Computed values

film of LiGa(100) on PbBr2(100) by r2SCAN+rVV10 (remark: this method failed a lab check: work of separation) -> work of separation 0.71 J m⁻²
P-3m1 Sm2O2S(0001) on Pnma SrZnO2(001) by r2SCAN+rVV10 -> work of separation 1.47 J m⁻², minimum distance across the interface d_min 2.27 angstrom, interface dipole -0.06 eV
film of Pm(0001) on YCu5(10-10) by r2SCAN+rVV10 -> work of separation 2.76 J m⁻², minimum distance across the interface d_min 2.71 angstrom, CPD -0.97 eV
Pm-3m TmAu(111) on P63/mmc Zr(0001) by r2SCAN+rVV10 -> work of separation 2.78 J m⁻², minimum distance across the interface d_min 2.77 angstrom, CPD -0.65 eV